DFT results

| compound | system | method | remark | infrared intensity I⊥ (per cell, field perpendicular to the surface plane) [km/mol] |
|---|---|---|---|---|
| hydroxylated α-cristobalite SiO2(101) (single silanols, 4.9 OH/nm²) | band of the rock of CH3 bonded to N (mixed with the bend of OH bonded to Si; the higher in wavenumber of 2 such; one mode per cell) at the reacting site after the step O-HfCl3* + MeNH2 → O-HfCl2(NHMe)* + HCl (earlier: HfCl4 binds at O-H and loses Cl as HCl), 1.6 nm² cell | PBEsol | not checked against measurements; another conformer than in r2SCAN+rVV10; the product may have lower forms | 14 |
| amorphous Si3N4 with 4.3 F and 4.3 NH per nm² | band of the N-H stretch of NH bonded to two Si (2 modes per cell), 1.2 nm² cell | rev-vdW-DF2 | not checked against measurements; one small patch, and a learned potential made the glass | 30 |